Computed values

MnPt3O8, neutral Pt vacancy defect (VPt) in a sheet, 36-atom cell, from the pure elements; r2SCAN (remark: not the ground state); defect formation enthalpy ΔH_f: 4.33 eV
Hg4Zn2Se3Te3 [No. 6], Bi dopant on a Te site (BiTe) (next to 4 Hg), 1 in 6; r²SCAN0 (remark: doubtful); net μ_spin per cell: 0.250 Bohr magnetons; maximum spin magnetic moment on a single atom: 0.095 Bohr magnetons
LiSi2As3 [No. 44]; r2SCAN; length of lattice vector a: 3.832 Å; unit cell dimension b: 11.73 Å; length of lattice vector c: 5.745 Å; mass per unit volume: 3.704 g/cm3; mean nearest-neighbour (NN) spacing: 2.350 Å; mean Si–neighbor distance (4 nearest neighbors): 2.372 Å
Sc2C [No. 164], (10-10) surface, 5.7 Å film; SevenNet-l3i5 (machine-learned potential); specific surface energy: 1.06 J m⁻²
SrCuBi [No. 194], Pd dopant on a Cu site (PdCu), 1 in 8; LDA (remark: doubtful: it includes the strain energy of another functional's geometry); energy of substitution: -0.76 eV
Sn3SiGe4 [No. 25]; HSE06; density of states within about 0.4 eV of the Fermi energy: 0.035 states/eV per atom
Sc7CBr12 [No. 146], I dopant on a Br site (IBr) (site 3 of 4), 1 in 24; r2SCAN; length of lattice vector a: 13.83 Å; length of lattice vector c: 9.263 Å; average distance from the dopant site to its 3 nearest neighbors: 2.974 Å; volume change per atom: 1.429 %
21R-SiC, In dopant on a Si site (InSi) (site 5 of 7), 14.3% In; SCAN (remark: doubtful); net μ_spin per cell: 0.235 Bohr magnetons; maximum spin magnetic moment on a single atom: 0.130 Bohr magnetons